Simulation summary

Sc5O2 in C2/c / r2SCAN meta-GGA / net spin moment 0.00 μ_B/atom
YbBi2O4 in P21/m / r2SCAN+rVV10 / net spin moment 0.07 μ_B/atom